According to r²SCAN+rVV10 shifted to the HSE06 gap, Y2CuInSe4 (Cmcm) has a refractive index na at 589 nm of 3.30, a refractive index along the b axis at 589 nm of 3.10 and a real part of the refractive index for E ∥ c at 589 nm of 3.21.
According to r²SCAN+rVV10, NaPbAuS2 (P2/c) has an electric field gradient Vzz at S of 6.86 ×10²¹ V/m², a quadrupole asymmetry parameter for sulfur of 0.54, a size of the S NMR quadrupolar coupling CQ of 11.5 MHz and a highest nuclear quadrupole resonance frequency of sulfur of 6.03 MHz.
According to HSE06, Ca2PCl (C2/c) has a calculated direct band gap of 2.19 eV and a calculated band gap with SOC of 2.19 eV.
At the r²SCAN + spin-orbit coupling level, NbFeP2 (Pnma) shows a MAE density of 0.33 MJ/m³, an anisotropy energy E_ani of 0.11 meV per magnetic atom, an anisotropy field Ba of 2.1 T, a magnetic hardness parameter κ of 1.67, a theoretical maximum energy product of 29 kJ/m³ and a magnetization due to electron spin of 0.38 T.
According to r²SCAN+U, CoRuAsO6 (P-31c) has a size of the Ru NMR quadrupolar coupling CQ of 38.3 MHz, a highest nuclear quadrupole resonance frequency of ruthenium of 11.5 MHz, an electric field gradient Vzz at As of 1.88 ×10²¹ V/m², a quadrupole asymmetry parameter for arsenic of 0.59, a size of the As NMR quadrupolar coupling CQ of 14.1 MHz and a highest nuclear quadrupole resonance frequency of arsenic of 7.46 MHz.
According to r2SCAN, Sr4Pt3Si (Pmm2) has a calculated band gap with SOC of 0.00 eV.
According to r2SCAN, Mg2Rh4Si3 (Cmce) has an imaginary part of the dielectric constant due to interband transitions at 0.5 eV of 83, an imaginary part of the dielectric constant due to interband transitions at 0.75 eV of 51, an imaginary part of the dielectric constant due to interband transitions at 1 eV of 34, an imaginary part of the dielectric constant due to interband transitions at 1.25 eV of 26, an imaginary part of the dielectric constant due to interband transitions at 1.5 eV of 22 and an imaginary part of the dielectric constant due to interband transitions at 2 eV of 15.
At the r2SCAN level, Cs2NaIrF6 (R-3m) shows a splitting of the top two valence bands of 0.00 eV.